| Compound | System | Theory | Remark | Work function Φ of the adsorbate/substrate system [eV] |
|---|---|---|---|---|
| clean Ru(0001) surface | reacted Ru(EtCp)2 (split into C14H16Ru (on Ru) and 2 × H (on Ru)), adsorbate coverage of 0.99 per nm² | r2SCAN on r2SCAN+rVV10 geometries | other products may be lower | 3.28 |